Within HISS, trigonal Cu$_{2}$Al$_{7}$ [P$\bar{3}$1m, trigonal] (at the lattice parameters of Ag$_{2}$Al$_{7}$) (remark: doubtful) is found to have a density of states within about 0.2 eV of the Fermi level of 0.276 states/eV per atom.